Simulation summary

r²SCAN+rVV10 run on TlBi2O4I (space group #123) finished: E_form = -1.12 eV/atom
PBE run on Y2ScIn3 (space group #164) finished: E_form = -0.47 eV/atom
r²SCAN+rVV10 run on Gd7FeI12 (space group #148) finished: E_form = -1.37 eV/atom
rev-vdW-DF2 run on TiCl3 (space group #167) finished: E_form = -1.73 eV/atom [measured: TiCl3 (phase not stated): formation enthalpy -172.3 kcal/mol (298 K, reduction equilibria)]
PBE run on marcasite-type RuN2 finished: E_form = 0.38 eV/atom
PBE run on Cu2B2S3 (space group #12) finished: E_form = -0.21 eV/atom
r²SCAN run on MnNiAs (space group Pnma) finished: E_form = -0.40 eV/atom
PBE run on LaBN2 (space group #64) finished: E_form = -1.07 eV/atom
r²SCAN+rVV10 run on K6BiH2Br (space group Pmn21) finished: E_form = -0.71 eV/atom
r²SCAN run on Sr2Pd (space group Pnma) finished: E_form = -0.41 eV/atom
r²SCAN+rVV10 run on U2TeSe2 (space group #62) finished: E_form = -1.46 eV/atom
PBE run on K2PtAs2 (space group #63) finished: E_form = -0.51 eV/atom
r²SCAN+rVV10 run on RbNaVSe3 (space group C2/c) finished: E_form = -1.15 eV/atom
r²SCAN run on TmPt3Ag2 (space group R3m) finished: E_form = -0.62 eV/atom
r²SCAN run on La4NiSnSb3 (space group Immm) finished: E_form = -1.18 eV/atom
r²SCAN run on Ag2P3 (space group #12) finished: E_form = -0.03 eV/atom